We ran r²SCAN+SOC on Pt2Al3 (P-3m1, no. 164) and found that its density of states within about 0.4 eV of the Fermi level is 0.175 states/eV per atom.